Si(111), each top Si atom capped by one H, after adsorption of 0.9 HF nm⁻², 1.15 nm² surface cell by HSE06//r2SCAN+rVV10 (remark: a rebuilt layer, which a real surface needn't reach; r2SCAN+rVV10 missed its lab check on level shifts) -> valence band maximum of the slab relative to vacuum -5.57 eV, conduction band minimum of the slab relative to vacuum -3.81 eV
non-crystalline SiO₂ bearing 4.1 surface OH groups per nm², reaction O-H* + AlMe3 → O-AlMe2* + CH4 (first ligand exchange), 1.45 nm² supercell by r2SCAN+rVV10 (remark: one patch of a glass that a learned potential made) -> E_HOMO − E_vac of the slab after the reaction step with any gaseous product removed -6.40 eV, energy of the slab's lowest unoccupied state relative to the vacuum level after reaction and removal of any gas-phase product -1.92 eV, outward dipole moment change Δμ per cell after the reaction step, relative to the surface before it, excluding any gas-phase product 0.00 e Å
H-covered AlN(000-1), reaction InCH3(g) → InCH3* (adsorption of a growth species), H on three top atoms in four, 1.00 nm² cell by r2SCAN+rVV10 (remark: its k-points omit Γ, so the gap may be too wide) -> highest occupied level of the slab (before adsorption, relative to vacuum) -4.28 eV, lowest unoccupied level of the slab (before adsorption, relative to vacuum) -0.70 eV, highest occupied level of the slab (with the molecule adsorbed, relative to vacuum) -4.37 eV, lowest unoccupied level of the slab (with the molecule adsorbed, relative to vacuum) -2.26 eV
H-terminated Ge(111) (one H per surface Ge atom), etch step (*Ge)GeHCl2 + HF(g) → *GeH + GeHCl2F(g) (HF breaking the last Ge-Ge back bond), 1.25 nm² surface cell by r2SCAN+rVV10 (remark: its k-points omit Γ, so the gap may be too wide) -> vacuum-aligned HOMO level of the starting slab -5.13 eV, E_LUMO (slab, before reaction, vs. vacuum) -3.64 eV, E_HOMO − E_vac of the slab (after the step, any gaseous product desorbed) -4.69 eV
amorphous HfO2 with 6.7 OH per nm², full inhibitor layer of benzenethiol (bound by PhSH + OH* → C6H5S* + H2O), 1.19 nm² cell, 4.2 molecules per nm² by r2SCAN+rVV10 (remark: one patch of a glass that a learned potential made; the full layer is unfavourable at 200 °C and 100 Pa) -> highest occupied level of the slab relative to vacuum -4.76 eV, conduction band minimum of the slab relative to vacuum -1.92 eV
β-Si₃N₄(0001) with NH₂ and NH coverages of 6.0 and 6.0 nm⁻², etch step (*N)2(*NH)Si(CH3) + HF(g) → (*N)2SiF(CH3)···*NH2 (HF adding across the Si-N back bond (to *NH)), 1.50 nm² surface cell by r2SCAN+rVV10 -> vacuum-aligned HOMO level of the starting slab -4.31 eV, E_LUMO (slab, before reaction, vs. vacuum) -0.57 eV, Δμ⊥ per cell (initial surface → TS, outward positive) -0.19 e Å
initially clean w-ZnO(101̄0) with 1.5 × 10¹⁴ adsorbed H atoms/cm², 1.34 nm² surface cell by HSE06//r2SCAN+rVV10 -> valence band maximum of the slab relative to vacuum -6.87 eV, conduction band minimum of the slab relative to vacuum -4.28 eV
(110) facet of CuCl, 1.60 nm² surface cell by HSE06-D3(BJ)//r2SCAN+rVV10 (remark: the whole slab distorted, so it may not be the real surface) -> valence band maximum of the slab relative to vacuum -6.48 eV, conduction band minimum of the slab relative to vacuum -3.65 eV
non-crystalline Ta₂O₅ with 4.7 surface OH groups per square nanometer, full inhibitor layer of ethanol (bound by EtOH + OH* → C2H5O* + H2O), 1.27 nm² surface unit cell, packing density 4.7 molecules/nm² by r2SCAN+rVV10 (remark: one patch of a glass that a learned potential made; the slab has a lower form) -> highest occupied level of the slab relative to vacuum -5.90 eV, conduction band minimum of the slab relative to vacuum -2.27 eV
amorphous Al₂O₃ surface with an F coverage of 7.2 nm⁻², 1.11 nm² surface cell by HSE06-D3(BJ)//r2SCAN+rVV10 (remark: one patch of a glass that a learned potential made; the surface is metastable, as it has a lower form) -> valence band maximum of the slab relative to vacuum -9.13 eV, conduction band minimum of the slab relative to vacuum -3.47 eV
Cu₂O(100) with a bridging OH density of 5.6 nm⁻², as a model of the native oxide on Cu, full inhibitor layer of trimethoxy(propyl)silane (bound by Si(nPr)(OMe)3 + H* → SiC5H13O2* + CH4O), 1.43 nm² surface unit cell, packing density 2.1 molecules/nm² by r2SCAN+rVV10 (remark: this layer may not form) -> highest occupied level of the slab relative to vacuum -3.60 eV, conduction band minimum of the slab relative to vacuum -2.45 eV
bare Si0.5Ge0.5(100), with buckled dimers (p(2×2)), etch step Cl2(g) → Cl (on 1 Ge) + Cl (on 1 Si) (Cl2 breaking its Cl-Cl bond), 1.22 nm² cell by r2SCAN+rVV10 (remark: its k-points omit Γ, so the gap may be too wide; one random arrangement of the alloy) -> vacuum-aligned HOMO level of the starting slab -5.29 eV, E_LUMO (slab, before reaction, vs. vacuum) -4.72 eV